DFT results

m-HfO2, Ti–N complex (Ti_Hf–N_i), charge +1, atom: O with 1 N at 1.44 Å, 2 Hf at 2.15 to 2.39 Å and 1 Ti at 2.17 Å, 1.4 Å from the defect by r²SCAN ΔSCF (remark: such values missed their lab check) → O 1s binding energy shift with respect to the corresponding site in the pristine bulk 2.35 eV, O 1s core-level binding energy shift relative to the average over O sites in the perfect crystal 2.11 eV, initial-state contribution to the O 1s core-level shift relative to the same site in the perfect crystal 2.48 eV, final-state relaxation contribution to the O 1s BE shift from the perfect-lattice value at the same site -0.13 eV
hydroxylated hexagonal La2O3(0001), with 10.0 OH per nm², surface O atom (bonded to H and 2 La, and to Al of the adsorbate; 0.2 Å above the adsorbate-free surface's top heavy atom) beside the adsorbed product of the step O-AlCl2* + H2O → O-AlCl(OH)* + HCl (earlier: AlCl3 monomer binds at O-H and loses Cl as HCl), coverage 0.83 per nm² by r²SCAN ΔSCF on r²SCAN+rVV10 geometries (remark: its lab check passed, but had no case like this; one of several forms of this termination; the surface is metastable, as it has a lower form; the substrate's O line converged slowly; the product may have lower forms; a little less sure, as it converged slowly) → O 1s binding energy shift relative to the substrate peak 3.68 eV, core-hole screening contribution to the O 1s BE shift relative to the substrate signal 1.74 eV